First-principles data

[r²SCAN+rVV10] α-cristobalite SiO2(101) slab terminated by 4.9 single Si–OH groups per nm² of surface, etch step (*O)SiF3 + H2O(g) → *OH + SiF3(OH)(g) (H2O breaking the last Si-O back bond), lateral cell size: 1.63 nm² (remark: charges from the smooth valence density): Bader charge of the reacting Si atom at the transition state = 3.28 e, Bader charge of the reacting H atom at the transition state = 0.65 e